Within r2SCAN meta-GGA, rhombohedral In4Ga3P6Sb (space group No. 160) is found to have a lattice constant a of 4.110 Å, a lattice constant c of 70.63 Å, a density of 4.706 g/cm³ and a mean distance to the nearest neighbour of 2.473 Å.

rhombohedral SnSc6Te10 (space group No. 166) (+1.5% (0001) biaxial strain) was studied in HSE06+D3, where its strain normal to the (0001) plane equals -0.883 %.

NpSi3 (space group P4/mmm) (+1.6% biaxial strain in the (001) plane) was studied in HSE06 hybrid DFT, where its density of states within about 0.4 eV of the Fermi level equals 0.424 states/eV per atom, its largest spin moment on one atom equals 3.245 μB, its energy relative to the unstrained cell equals 6.606 meV/atom and its mean in-plane stress, positive in tension equals 3.276 GPa.

trigonal Ba2GeTe3 (space group No. 164) (cell parameters taken from Ba2SnTe3) was studied in PET-OMat-S (machine-learned potential), where its elastic constant C44 equals 22.05 GPa, its Poisson's ratio (Hill average) equals 0.234, its longitudinal speed of sound in a polycrystal equals 3.072 km/s, its transverse speed of sound in a polycrystal equals 1.811 km/s and its elastic Debye temperature equals 173.7 K.

Within r2SCAN meta-GGA, rhombohedral SrGeF (space group No. 166) (under +6.75% shear between [1-100] and [11-20]) is found to have a hole mass (harmonic mean over directions) of 0.803 m_e, an energy relative to the unstrained cell of 11.15 meV/atom and a shear stress of 2.523 GPa.

Within PBEsol+DMFT, tetragonal Cr4Fe (space group No. 87) is found to have a largest lasting moment of a d shell in the paramagnet of 0.944 μB, a largest instantaneous moment of a d shell of 1.991 μB and a mass enhancement of the quasiparticles of 1.677.

orthorhombic Mn5Ni7 (space group No. 65) was studied in MACE-MPA-0 (machine-learned potential), where its shear modulus (Hill average) equals 73.01 GPa, its Young's modulus (Hill average) equals 179.5 GPa, its Poisson's ratio (Hill average) equals 0.229, its longitudinal speed of sound in a polycrystal equals 5.028 km/s, its transverse speed of sound in a polycrystal equals 2.979 km/s and its elastic Debye temperature equals 434.8 K.

rhombohedral CdSc2SnO6 (space group No. 146) (+0.5% uniaxial deformation along [0001]) was studied in r2SCANh, where its onset of strong absorption (10 per μm) equals 5.148 eV, its reflectance at 589 nm equals 11.45 %, its refractive index at 589 nm equals 2.022, its extinction coefficient at 589 nm equals 0.000, its refractive index at 193 nm equals 2.656 and its extinction coefficient at 193 nm equals 0.633.